Compound, Symmetry, Functional, Remark, Mo3S4Te2–Mo3Se4Te2 mixing energy (Cm endmembers as reference) [meV per atom]
Mo3SeS3Te2, Cm, HSE, doubtful: it includes the strain energy of another functional's geometry, 13.13
Mo3Se2S2Te2, Cm, optB86b-vdW, doubtful: it includes the strain energy of another functional's geometry, 6.919